- Nb2Mo2CN3 (P3m1, trigonal): DFT (PBEsol) mean atomic volume 10.3 Å³ per atom
- Li2CdPb (Fm-3m, cubic), using the Li2CdSb cell parameters: DFT (PBEsol) avg. NN distance rNN 2.901 Å, Pb-site bond length averaged over the 8 nearest neighbours 2.901 Å